Simulation summary

Q: What does HSE06 give for HgBeSe2 in I-42d?
A: The calculated Eg^dir is 1.90 eV.

Q: What does r2SCAN give for Tm4B6O15 in C2/c (remark: 4f moments left out)?
A: The magnetic moment per atom is 0.00 μ_B/atom.